Simulation summary

rev-vdW-DF2//r²SCAN+rVV10 run on Cu(111) (clean surface), inhibitor layer of hexamethyldisilazane (bound by SiMe3(NHSiMe3) → Si2C6H18N* + ½ H2), surface cell area 1.48 nm² (remark: r2SCAN+rVV10 missed its lab check on layers' densities and losses; this layer may not form) finished: ΔE per molecule added, θ = 0 → 0.7 nm⁻² = 0.14 eV, ΔE per molecule added, θ = 0.7 → 1.3 nm⁻² = -0.07 eV, ΔE per molecule added, θ = 1.3 → 2 nm⁻² = 0.19 eV